DFT results

At the HSE06 level, the Pb<sub>In</sub> defect (11-fold site) in Ni<sub>4</sub>Ag<sub>3</sub>In<sub>3</sub> in No. 164 (1 of 9 replaced) shows an electronic density of states near the Fermi level (within about 0.4 eV) of 0.381 states/eV per atom.
At the TM level, the neutral V<sub>Zr</sub> defect in ZrPd<sub>4</sub>Zn<sub>5</sub> in No. 123 (supercell of 40 atoms) shows an electronic density of states near the Fermi level (within about 0.4 eV) of 0.463 states/eV per atom.
At the PBEsol level, InCrO<sub>2</sub> in No. 166 shows an electronic density of states near the Fermi level (within about 0.4 eV) of 0.369 states/eV per atom, a spin polarisation near the Fermi level of 72.27 % and a maximum site-projected spin moment of 2.467 μ_B.
According to TASK, NbCo in No. 62 has an electronic density of states near the Fermi level (within about 0.4 eV) of 0.671 states/eV per atom.
At the PBEsol level, the Zn<sub>Ni</sub> defect in hcp nickel in No. 194 (1 of 36 replaced) shows an electronic density of states near the Fermi level (within about 0.4 eV) of 1.583 states/eV per atom, a spin polarisation near the Fermi level of -68.31 % and a maximum site-projected spin moment of 0.686 μ_B.
At the HSE06 level, the B<sub>C</sub> defect (site 1 of 4) in ordered Ge<sub>1.75</sub>Si<sub>1.25</sub>C in No. 1 (1 of 8 replaced) shows an electronic density of states near the Fermi level (within about 0.4 eV) of 0.065 states/eV per atom.
At the r²SCAN level, the neutral V<sub>Rh</sub> defect (site 3 of 3) in Sr<sub>2</sub>Rh<sub>4</sub>CuSb<sub>3</sub> in No. 115 (supercell of 30 atoms) shows an electronic density of states near the Fermi level (within about 0.4 eV) of 0.602 states/eV per atom.
According to HSE06, the Ca<sub>La</sub> defect in La<sub>3</sub>Pt<sub>4</sub> in No. 148 (1 of 12 replaced) has an electronic density of states near the Fermi level (within about 0.4 eV) of 0.358 states/eV per atom.
According to PBEsol, N substituting for O in Cu6MoO8 in Pm-3 (1 in 16) has an electronic density of states near the Fermi level (within about 0.4 eV) of 0.541 states/eV per atom, a spin polarisation near the Fermi level of -1.05 %, a net spin magnetic moment per cell of 0.480 μ_B and a maximum site-projected spin moment of 0.152 μ_B.
According to HSE12s, the Ga<sub>Fe</sub> defect (next to 4 Fe, 3 Ni and 5 Pt) in Fe<sub>5</sub>Pt<sub>4</sub>Ni<sub>4</sub> in No. 2 (1 of 10 replaced) has an electronic density of states near the Fermi level (within about 0.4 eV) of 0.275 states/eV per atom, a spin polarisation near the Fermi level of -20.28 %, a net spin magnetic moment per cell of 40.64 μ_B and a maximum site-projected spin moment of 3.648 μ_B.
At the PBEsol level, Sn substituting for In in Pt7In in Fm-3m (1 in 4) shows an electronic density of states near the Fermi level (within about 0.4 eV) of 1.018 states/eV per atom.
According to HSE06, the neutral V<sub>Pt</sub> defect (site 1 of 4) in Hf<sub>2</sub>Pt<sub>9</sub>Ga in No. 123 (supercell of 24 atoms) has an electronic density of states near the Fermi level (within about 0.4 eV) of 0.293 states/eV per atom.